Calculated properties

monoclinic hafnium dioxide, silver-for-hafnium substitution (Ag_Hf), total magnetic moment 1 μB for q = 0 and 0 μB for q = -1
functional: DFT-HSE06
remark: one charge is never the lowest (negative U)
configuration-coordinate difference ΔQ between the q = 0 and q = -1 equilibrium geometries: 3.39 amu^½ Å
maximum atomic displacement between charge states 0 and -1: 0.20 Å

cubic indium(III) phosphide (F-43m, no. 216), vacant indium site (Va_In), total magnetic moment 1 μB for q = -2 and 0 μB for q = -3
functional: DD-r²SCAN
configuration-coordinate difference ΔQ between the q = -2 and q = -3 equilibrium geometries: 4.52 amu^½ Å
maximum atomic displacement between charge states -2 and -3: 0.40 Å

beta-Si3N4 (P63/m), P on Si's site next to interstitial H, net spin 1 μB at charge +1 and 0 μB at charge 0
functional: DFT-r2SCAN
remark: it has rearranged away from the named sites; one charge is never the lowest (negative U)
configuration-coordinate difference ΔQ between the q = +1 and q = 0 equilibrium geometries: 1.85 amu^½ Å
maximum atomic displacement between charge states +1 and 0: 0.51 Å

4H-silicon carbide (P63mc, no. 186), nitrogen interstitial (N_i), total magnetic moment 1 μB for q = 0 and 0 μB for q = -1, metastable configuration at q = -1
functional: DFT-HSE06
configuration-coordinate difference ΔQ between the q = 0 and q = -1 equilibrium geometries: 2.12 amu^½ Å
maximum atomic displacement between charge states 0 and -1: 0.38 Å

diamond cubic silicon (Fd-3m, no. 227), carbon-hydrogen pair (C_i–H_i), total magnetic moment 0 μB for q = +1 and 1 μB for q = 0
functional: DFT-HSE06
configuration-coordinate difference ΔQ between the q = +1 and q = 0 equilibrium geometries: 1.98 amu^½ Å
maximum atomic displacement between charge states +1 and 0: 0.34 Å

alpha-quartz silicon dioxide (P3221, no. 154), lithium interstitial (Li_i), total magnetic moment 0 μB for q = +1 and 1 μB for q = 0
functional: DFT-r2SCAN
remark: one charge is never the lowest (negative U)
configuration-coordinate difference ΔQ between the q = +1 and q = 0 equilibrium geometries: 4.43 amu^½ Å
maximum atomic displacement between charge states +1 and 0: 0.54 Å

zinc-blende SiGe (F-43m), interstitial W, an ordered alloy, net spin 1 μB at charge +1 and 0 μB at charge 0
functional: HISS
configuration-coordinate difference ΔQ between the q = +1 and q = 0 equilibrium geometries: 1.65 amu^½ Å
maximum atomic displacement between charge states +1 and 0: 0.09 Å

wurtzite GaN (P63mc), Ir on Ga's site, net spin 1 μB at charge +1 and 2 μB at charge 0
functional: DFT-r2SCAN
configuration-coordinate difference ΔQ between the q = +1 and q = 0 equilibrium geometries: 2.82 amu^½ Å
maximum atomic displacement between charge states +1 and 0: 0.16 Å

hexagonal lanthanum(III) oxide, yttrium-for-lanthanum substitution (Y_La), total magnetic moment 1 μB for q = +1 and 0 μB for q = 0
functional: HISS
configuration-coordinate difference ΔQ between the q = +1 and q = 0 equilibrium geometries: 3.88 amu^½ Å
maximum atomic displacement between charge states +1 and 0: 0.15 Å

α-aluminium oxide, antimony-for-aluminum substitution (Sb_Al), total magnetic moment 1 μB for q = -1 and 0 μB for q = -2
functional: HISS
configuration-coordinate difference ΔQ between the q = -1 and q = -2 equilibrium geometries: 2.67 amu^½ Å
maximum atomic displacement between charge states -1 and -2: 0.31 Å

HfSiO4 (hafnium orthosilicate) (I41/amd, no. 141), vacant hafnium site (Va_Hf), total magnetic moment 0 μB for q = -2 and 1 μB for q = -3
functional: HISS
remark: one charge is never the lowest (negative U)
configuration-coordinate difference ΔQ between the q = -2 and q = -3 equilibrium geometries: 6.26 amu^½ Å
maximum atomic displacement between charge states -2 and -3: 0.87 Å

w-aluminum nitride, carbon-for-nitrogen substitution (C_N), total magnetic moment 2 μB for q = +1 and 1 μB for q = 0
functional: DD-r²SCAN
configuration-coordinate difference ΔQ between the q = +1 and q = 0 equilibrium geometries: 1.39 amu^½ Å
maximum atomic displacement between charge states +1 and 0: 0.16 Å

diamond-cubic germanium, carbon-hydrogen pair (C_Ge–H_i), total magnetic moment 1 μB for q = 0 and 0 μB for q = -1, metastable configuration at q = -1
functional: DFT-HSE06
configuration-coordinate difference ΔQ between the q = 0 and q = -1 equilibrium geometries: 3.62 amu^½ Å
maximum atomic displacement between charge states 0 and -1: 0.30 Å

rutile stannic oxide (P42/mnm, no. 136), tungsten-for-tin substitution (W_Sn), total magnetic moment 0 μB for q = +2 and 1 μB for q = +1
functional: DFT-r2SCAN
configuration-coordinate difference ΔQ between the q = +2 and q = +1 equilibrium geometries: 1.82 amu^½ Å
maximum atomic displacement between charge states +2 and +1: 0.09 Å

V_O near the interfaces of SiO2 on the two polar faces of 4H-SiC, a-SiO2, 4.0 Å from interface 1 with the Si-terminated (0001) face of 4H-SiC, 2-Si-bonded site
functional: DFT-HSE06
remark: one site in one model; one charge is only metastable; a nearby site is lower; a lower state of another sort isn't counted; this method missed its lab check; includes rebonding
configuration-coordinate difference ΔQ between the +2 and 0 charge states: 13.0 amu^½ Å

monoclinic gallia, carbon-for-oxygen substitution (C_O), O site, CN = 4 (Ga), d_avg = 2.01 Å, M = 1 μB (q = -1), 0 μB (q = -2), metastable at q = -1
functional: HISS
configuration-coordinate difference ΔQ between the q = -1 and q = -2 equilibrium geometries: 2.30 amu^½ Å
maximum atomic displacement between charge states -1 and -2: 0.14 Å

V_O near the a-SiO2/a-InGaZnO4 interface, distance to interface 1 = 4.1 Å, in a-SiO2, Si coordination number 2
functional: DFT-HSE06
remark: one site in one model; one charge is only metastable; not converged with the cell's size; this method missed its lab check; includes rebonding
configuration-coordinate difference ΔQ between the +2 and 0 charge states: 17.1 amu^½ Å

V_O near the a-HfO2/a-InGaZnO4 interface, mixed Ga/In/Zn coordination (1/2/1), 2.8 Å inside a-InGaZnO4 from interface 2
functional: DFT-HSE06
remark: one site in one model; one charge is only metastable; the glass itself may hold the carrier; the defect moves or rebonds away from this site; not converged with the cell's size; a lower structure may be missing; this method missed its lab check; includes rebonding
configuration-coordinate difference ΔQ between the +2 and 0 charge states: 15.3 amu^½ Å

InGaZnO4 (IGZO) (P2/m, no. 10), antimony-for-gallium substitution (Sb_Ga), ordered cations, spin moment of 1 μB in the +1 charge state and 0 μB in the 0 charge state
functional: DFT-r2SCAN
remark: one charge is never the lowest (negative U)
configuration-coordinate difference ΔQ between the q = +1 and q = 0 equilibrium geometries: 3.42 amu^½ Å
maximum atomic displacement between charge states +1 and 0: 0.22 Å

V_O near the a-Al2O3/a-In3GaZn2O8 interface, distance to interface 2 = 4.2 Å, in a-Al2O3, Al coordination number 3
functional: DFT-HSE06
remark: one site in one model; one charge is only metastable; not converged with the cell's size; an unsure charge correction; a lower structure may be missing; this method missed its lab check; includes rebonding
configuration-coordinate difference ΔQ between the +2 and 0 charge states: 18.5 amu^½ Å

monoclinic zirconium oxide (P21/c, no. 14), chromium-for-zirconium substitution (Cr_Zr), total magnetic moment 1 μB for q = +1 and 2 μB for q = 0
functional: DFT-HSE06
configuration-coordinate difference ΔQ between the q = +1 and q = 0 equilibrium geometries: 2.87 amu^½ Å
maximum atomic displacement between charge states +1 and 0: 0.26 Å